Calculated properties

When an O atom (bonded to 2 In and 2 Ga; 2.65 Å from the defect) at an O vacancy holding one H (charge +1; as H on metal; the missing O was bonded to 1 In, 1 Ga and 2 Zn; nearest metals In at 2.0 Å, Zn at 2.1 Å, Zn at 2.3 Å, Ga at 2.5 Å and In at 3.6 Å) in amorphous In-Ga-Zn oxide (In:Ga:Zn = 3:2:1) is calculated with r²SCAN (remark: not checked against measurements; a learned potential made the glass; includes a lasting rearrangement of the glass; without the cell's charged background, about 0.2 eV higher per unit of positive charge; with the core hole its sign may differ), the ΔE$_B$(O 1s, initial state) with respect to the pristine-film O average is 0.53 eV and the change in the atom's initial-state O 1s binding energy on introducing the defect is 0.29 eV.
When an O atom (bonded to 2 Ga and 1 Zn; 3.30 Å from the defect) at an O vacancy holding one H (charge +1; as H on metal; the missing O was bonded to 2 Ga and 1 Zn; nearest metals Ga at 1.7 Å, Ga at 2.2 Å, Zn at 2.7 Å, Ga at 2.9 Å and Ga at 3.5 Å) in amorphous phase of In-Ga-Zn-O with 1:4:1 cation stoichiometry is calculated with r²SCAN (remark: not checked against measurements; a learned potential made the glass; without the cell's charged background, about 0.2 eV higher per unit of positive charge; with the core hole its sign may differ), the ΔE$_B$(O 1s, initial state) with respect to the pristine-film O average is 0.63 eV and the change in the atom's initial-state O 1s binding energy on introducing the defect is 0.33 eV.
When an O atom (bonded to 3 In; 2.41 Å from the defect) at interstitial H (charge +1; as a hydroxyl; nearest metals In at 2.6 Å, In at 2.6 Å, In at 2.9 Å, In at 3.4 Å and In at 3.5 Å) in non-crystalline In-Zn oxide of metal composition In:Zn = 2:1 is calculated with r²SCAN (remark: not checked against measurements; a learned potential made the glass; without the cell's charged background, about 0.2 eV higher per unit of positive charge; with the core hole its sign may differ), the ΔE$_B$(O 1s, initial state) with respect to the pristine-film O average is -0.33 eV and the change in the atom's initial-state O 1s binding energy on introducing the defect is 0.23 eV.
When an O atom (bonded to 1 In and 2 Ga; 3.53 Å from the defect) at interstitial H (charge +1; as a hydroxyl; nearest metals In at 2.6 Å, In at 2.6 Å, In at 2.7 Å, In at 2.7 Å and In at 2.8 Å) in amorphous In-Ga-Zn oxide (In:Ga:Zn = 5:1:3) is calculated with r²SCAN (remark: not checked against measurements; a learned potential made the glass; without the cell's charged background, about 0.2 eV higher per unit of positive charge; with the core hole its sign may differ), the ΔE$_B$(O 1s, initial state) with respect to the pristine-film O average is -0.33 eV and the change in the atom's initial-state O 1s binding energy on introducing the defect is -0.07 eV.
We ran r²SCAN on an O atom (bonded to 1 Ga and 2 Zn; 2.69 Å from the defect) at an O vacancy holding one H (charge -1; as H on metal; the missing O was bonded to 2 Ga and 1 Zn; nearest metals Ga at 1.4 Å, Ga at 2.0 Å, Zn at 2.0 Å, Ga at 3.3 Å and Ga at 3.5 Å) in non-crystalline Ga-Zn oxide of metal composition Ga:Zn = 1:1 (remark: not checked against measurements; a learned potential made the glass; metals trap two of the electrons; includes a lasting rearrangement of the glass; without the cell's charged background, about 0.2 eV higher per unit of positive charge; with the core hole its sign may differ) and found that its ΔE$_B$(O 1s, initial state) with respect to the pristine-film O average is -0.60 eV and its change in the atom's initial-state O 1s binding energy on introducing the defect is -0.05 eV.
When an O atom (bonded to 2 Ga and 1 Zn; 2.81 Å from the defect) at an O vacancy (charge +2; the missing O was bonded to 3 Ga; nearest metals Ga at 2.3 Å, Ga at 2.4 Å, Ga at 2.7 Å, Zn at 2.9 Å and Ga at 3.1 Å) in non-crystalline Ga-Zn oxide of metal composition Ga:Zn = 2:1 is calculated with r²SCAN (remark: not checked against measurements; a learned potential made the glass; includes a lasting rearrangement of the glass; without the cell's charged background, about 0.2 eV higher per unit of positive charge; with the core hole its sign may differ), the ΔE$_B$(O 1s, initial state) with respect to the pristine-film O average is -0.12 eV and the change in the atom's initial-state O 1s binding energy on introducing the defect is 0.22 eV.
When an O atom (neighbours Ga at 1.83 Å (which has 4 O), In at 2.12 Å (4 O), In at 2.13 Å (4 O); 2.69 Å from the defect) at an O vacancy (charge 0; the missing O was bonded to 3 In; nearest metals In at 1.4 Å, In at 2.1 Å, In at 2.2 Å, Ga at 3.1 Å and Zn at 3.3 Å) in amorphous phase of In-Ga-Zn-O with 2:3:1 cation stoichiometry is calculated with r²SCAN (remark: not checked against measurements; a learned potential made the glass; with the core hole its sign may differ), the ΔE$_B$(O 1s, initial state) with respect to the pristine-film O average is 0.10 eV and the change in the atom's initial-state O 1s binding energy on introducing the defect is 0.46 eV.
We ran r²SCAN on an O atom (bonded to 3 Ga; 2.83 Å from the defect) at an O vacancy holding one H (charge +1; as H on metal; the missing O was bonded to 3 Ga; nearest metals Ga at 1.8 Å, Ga at 2.3 Å, Ga at 3.1 Å, Zn at 3.1 Å and Ga at 3.5 Å) in non-crystalline Ga-Zn oxide of metal composition Ga:Zn = 5:1 (remark: not checked against measurements; a learned potential made the glass; without the cell's charged background, about 0.2 eV higher per unit of positive charge; with the core hole its sign may differ) and found that its ΔE$_B$(O 1s, initial state) with respect to the pristine-film O average is 0.49 eV and its change in the atom's initial-state O 1s binding energy on introducing the defect is -0.09 eV.